Calculations on cesium hexachlorocerate(IV) (Cs2CeCl6) (#225) with HSE06 (remark: doubtful) yield a harmonic mean of the directional hole effective masses of 2.457 m_e. Calculations on YSc6InN8 (C2/m) with BLYP yield a harmonic mean of the directional hole effective masses of 0.398 m_e. With PBEsol, we obtain for CsNaMg2P2 (#99) a harmonic mean of the directional hole effective masses of 0.678 m_e, a G_VRH of 13.57 GPa, a Young's modulus E in the Hill approximation of 34.21 GPa, a second-order elastic constant C11 of 71.55 GPa and a second-order elastic constant C12 of 3.97 GPa. With r2SCAN, we obtain for SrYAgSe3 (#63) ((100) biaxial strain, ε∥ = +1.5%, ε⊥ = 0) a harmonic mean of the directional hole effective masses of 0.487 m_e, a ΔE vs. the undeformed cell of 3.567 meV per atom and a half-trace of the in-plane stress tensor (compression negative) of 1.500 GPa. With PBEsol, we obtain for Mg4SSe2Te (#21) (+0.8% strain applied along the [001] axis) a harmonic mean of the directional hole effective masses of 1.327 m_e, a ΔE vs. the undeformed cell of 0.113 meV per atom and a uniaxial tensile stress (negative in compression) of 0.185 GPa. With GAM, we obtain for HfZr2SiO8 (#59) a harmonic mean of the directional hole effective masses of 2.416 m_e. With WC, we obtain for osmium tetraphosphide (OsP4) (#20) a harmonic mean of the directional hole effective masses of 0.341 m_e. Calculations on cubic perovskite barium titanate with r2SCAN (remark: doubtful) yield a harmonic mean of the directional hole effective masses of 1.188 m_e. Calculations on monoclinic magnesium tungstate with PBEsol (remark: doubtful: two programs disagree under PBEsol) yield a harmonic mean of the directional hole effective masses of 3.856 m_e. With PBEsol, we obtain for Cd5ZnSSe5 (#156) (-1% biaxial strain parallel to (0001)) a harmonic mean of the directional hole effective masses of 0.176 m_e, a ΔE vs. the undeformed cell of 1.580 meV per atom and a half-trace of the in-plane stress tensor (compression negative) of -0.863 GPa. With r2SCAN+rVV10, we obtain for tin monoxide (SnO) (#31) (-1% biaxial strain parallel to (100)) a harmonic mean of the directional hole effective masses of 0.750 m_e, a ΔE vs. the undeformed cell of 0.949 meV per atom and a half-trace of the in-plane stress tensor (compression negative) of -0.413 GPa. With r2SCAN, we obtain for Pb2MgSbAs (#36) a harmonic mean of the directional hole effective masses of 0.148 m_e.